K2CuIrH6 (space group P-3m1) by GW (G₀W₀@r2SCAN) => theoretical minimum direct band gap 3.316 eV